DFT results

Task: estimate the r2SCAN+rVV10 result for Sr2AuGaP (P2_1/m).
Answer: ΔHf -0.88 eV atom⁻¹